First-principles data

Within PBE, Cu3PAs (space group No. 25) is found to have a bulk modulus B of 84 GPa.